Simulation summary

When ScIrGe (space group Pnma, #62) is calculated with r²SCAN, the field gradient Vzz (Sc) is -2.12 ×10²¹ V/m², the field gradient's asymmetry (Sc) is 0.04, the quadrupole coupling size (Sc) is 11.3 MHz, the highest NQR line (Sc) is 2.41 MHz, the field gradient Vzz (Ge) is 6.27 ×10²¹ V/m² and the field gradient's asymmetry (Ge) is 0.24.
When Ag(C6H6N4)(PF6) (space group P-1, #2) is calculated with r²SCAN+rVV10, the energy of formation is -0.85 eV per atom.
When C11H8Fe2O8S3 (space group P-1, #2) is calculated with r²SCAN+rVV10, the mean Bader basin volume (Fe) is 9.3 Å³, the mean Bader basin volume (H) is 6.4 Å³, the mean Bader basin volume (C) is 9.5 Å³, the mean Bader basin volume (O) is 18.8 Å³ and the mean Bader basin volume (S) is 24.2 Å³.
When V2RuIr5 (space group Amm2, #38) is calculated with r²SCAN, the mean Bader basin volume (V) is 8.5 Å³, the mean Bader basin volume (Ru) is 13.8 Å³ and the mean Bader basin volume (Ir) is 15.8 Å³.
We ran r²SCAN on AcFeCoB2 (space group I-4m2) and found that its unscreened plasma energy of free electrons is 2.49 eV, its lowest plasmon is 13.30 eV, its sunlight absorbed by an opaque piece is 52 %, its daylight through a 10 nm film is 33 %, its width of hyperbolic range is 0.00 eV and its mean interband ε2 from 800 to 2500 nm is 25.
We ran HSE on AgScGeS3 (space group Cmcm) and found that its theoretical least direct gap is 1.85 eV and its theoretical band gap with spin-orbit coupling is 1.50 eV.
We ran r²SCAN on La2MnNi2 (space group Immm, #71) and found that its states at the Fermi level per eV per atom of its element (La 5d) is 0.83, its states at the Fermi level per eV per atom of its element (La 4f) is 0.088, its states at the Fermi level per eV per atom of its element (Mn 3d) is 0.42 and its states at the Fermi level per eV per atom of its element (Ni 3d) is 0.49.
When La3CuO6 (space group P2/m) is calculated with r²SCAN, the energy of formation is -2.97 eV per atom.